Simulation summary

We ran HSE06 on r2SCAN+rVV10 geometries on a stack of MoS2, MoS2 and WS2 (bottom to top) in AbA BcB CbC stacking (atomic planes listed from the bottom, A/B/C for anions, layers strained to share one in-plane unit cell) (remark: not checked against measurements) and found that its wavefunction weight on layer 2 from the bottom at the conduction band edge E_c is 0.00 % and its wavefunction weight on layer 3 from the bottom at the conduction band edge E_c is 0.00 %.
When a trilayer slab of one MoSe2 layer beneath two WSe2 layers with atomic planes in the sequence AbA BaB AbA (atomic planes listed from the bottom, A/B/C for anions, layers strained to share one in-plane unit cell) is calculated with HSE06 on r2SCAN+rVV10 geometries (remark: not checked against measurements), the wavefunction weight on layer 2 from the bottom at the conduction band edge E_c is 0.00 % and the wavefunction weight on layer 3 from the bottom at the conduction band edge E_c is 0.00 %.